According to r2SCAN ΔSCF, a Hf atom (bonded to 4 O at 2.08 to 2.29 Å and 2 W at 3.04 to 3.12 Å; 2.2 Å from the defect's centre; 2.4 Å into the orthorhombic Hf0.5Zr0.5O2 from the electrode's outer plane that the polarization points towards) at an O vacancy (2.0 Å into the orthorhombic Hf0.5Zr0.5O2 from the electrode's outer plane that the polarization points towards) in a stack of orthorhombic Hf0.5Zr0.5O2 between W(001) electrodes (remark: atoms' shifts narrowly missed their lab check; one small model of the interface; a final state screened by an electron from the metal, up to 1 eV under the poorly screened one; the oxide's binding energies are probably too high) has an offset of the solid's Fermi-referenced Hf 4f binding energy from the vacuum-referenced Hf 4f ionization energy of gaseous HfF4 of -9.43 eV.
At the PBEsol ΔSCF on r2SCAN geometries level, a Hf atom (bonded to 5 O at 2.03 to 2.17 Å and 1 F at 2.15 Å; bonded to the added F; 3.0 Å into the orthorhombic Hf0.5Zr0.5O2 from the electrode's outer plane that the polarization points towards) at interstitial F (2.4 Å into the orthorhombic Hf0.5Zr0.5O2 from the electrode's outer plane that the polarization points towards) in a stack of TiN(111)/orthorhombic Hf0.5Zr0.5O2/TiN(111) stack with 5.6 additional O atoms per nm² (remark: atoms' shifts narrowly missed their lab check; one small model of the interface; the oxide has a head-to-head domain wall; a final state screened by an electron from the metal, up to 1 eV under the poorly screened one; the oxide's binding energies are probably too high) shows an offset of the solid's Fermi-referenced Hf 4f binding energy from the vacuum-referenced Hf 4f ionization energy of gaseous HfF4 of -8.40 eV.
According to r2SCAN ΔSCF, a Hf atom (bonded to 6 O at 2.03 to 2.29 Å and 1 Al at 3.33 Å; 4.0 Å from the defect's centre; 2.8 Å into the amorphous HfO2 from the electrode's outer plane) at C on O's site (0.4 Å outside the electrode's outer plane) in a stack of amorphous HfO2 sandwiched between Ti3AlC(001) electrodes (remark: atoms' shifts narrowly missed their lab check; one small model of the interface; includes a wider rearrangement of the stack; atoms move off their sites; the stack's own moments are left out; a final state screened by an electron from the metal, up to 1 eV under the poorly screened one; the oxide's binding energies are probably too high) has an offset of the solid's Fermi-referenced Hf 4f binding energy from the vacuum-referenced Hf 4f ionization energy of gaseous HfF4 of -8.72 eV.
According to r2SCAN ΔSCF, a Hf atom (bonded to 6 O at 2.08 to 2.38 Å; 3.9 Å from the defect's centre; 2.8 Å into the monoclinic HfO2(010) from the electrode's outer plane) at H on O's site (1.8 Å into the monoclinic HfO2(010) from the electrode's outer plane) in a stack of m-HfO2(010) clad between Mo(110) electrode layers (remark: atoms' shifts narrowly missed their lab check; one small model of the interface; atoms move off their sites; a final state screened by an electron from the metal, up to 1 eV under the poorly screened one; the oxide's binding energies are probably too high) has an offset of the solid's Fermi-referenced Hf 4f binding energy from the vacuum-referenced Hf 4f ionization energy of gaseous HfF4 of -8.99 eV.